DFT results

With DFT-r2SCAN, we obtain for Ca2AuGa3 in Cm a maximum ρλ over the transport axes of 26.0 ×10⁻¹⁶ Ω m².
Calculations on Tm5Si3C in P6_3/mcm with DFT-r2SCAN yield a heat of formation of -0.76 eV per atom.
Calculations on MnRuAl12 in Amm2 with DFT-r2SCAN yield a fractional change in magnetic moment per fractional change in volume of 12.4 and a hydrostatic bulk modulus of 107 GPa.
With DFT-r2SCAN, we obtain for Sr2Au4Ge3Sb in P-4m2 a volume of 22.6 Å^3/atom.
With r²SCAN + spin-orbit coupling, we obtain for ZnTeF6 in R-3 a r2SCAN band gap with spin-orbit coupling of 3.78 eV.
Calculations on Ni3Cu3Zn in P6_3/m with DFT-r2SCAN yield a magnitude of the Cu quadrupole coupling constant of 6.76 MHz, a frequency of the uppermost Cu NQR line of 3.86 MHz, a principal EFG component V_zz at the Zn site of 1.25 ×10²¹ V/m², a η of the EFG at Zn of 0.05, a magnitude of the Zn quadrupole coupling constant of 3.68 MHz and a frequency of the uppermost Zn NQR line of 1.10 MHz.
Calculations on CaSF in I4/mmm with DFT-r2SCAN yield a m_e* in the ab plane of 1.3 m_e and a c-axis electron effective mass of 1.2 m_e.
Calculations on Ca2AgIn5 in Cmcm with DFT-r2SCAN yield an ε_2^inter(0.5 eV) of 45, an ε_2^inter(0.75 eV) of 48, an ε_2^inter(1 eV) of 49, an ε_2^inter(1.25 eV) of 36, an ε_2^inter(1.5 eV) of 39 and an ε_2^inter(2 eV) of 27.
With DFT-r2SCAN, we obtain for TiAs2-type HfSb2 a K_0 of 89 GPa.
Calculations on CaCoAuP in P4/nmm with DFT-r2SCAN yield a maximum spin moment within an atomic sphere of 0.66 μB.
Calculations on SrMnF5 in C2/c with r²SCAN+U (remark: elastically unstable) yield a stiffness matrix element C44 of -8.4 GPa, a stiffness matrix element C55 of 42.3 GPa, a stiffness matrix element C66 of 17.4 GPa, a stiffness matrix element C15 of 3.5 GPa, a stiffness matrix element C25 of -0.5 GPa and a stiffness matrix element C35 of -8.1 GPa.
Calculations on Nd3NiGa10 in Pmmm with DFT-r2SCAN yield a principal EFG component V_zz at the Ni site of -1.94 ×10²¹ V/m², a η of the EFG at Ni of 0.27, a magnitude of the Ni quadrupole coupling constant of 7.58 MHz and a frequency of the uppermost Ni NQR line of 3.84 MHz.